Calculated properties

## CmPt2 (Fd-3m), +1% uniaxial strain along [111], other dimensions held
DFT-PBEsol results
density of states within about 0.2 eV of the Fermi energy: 0.505 states/eV per atom
max. atomic spin moment m$_s$: 6.698 μ_B
E$_{strained}$ − E$_{unstrained}$: 1.783 meV/atom
σ$_{uniaxial}$ (tensile > 0): 2.991 GPa

## MnFe$_2$PdCo$_2$ (#99)
rVV10 results
formation energy: -0.01 eV/atom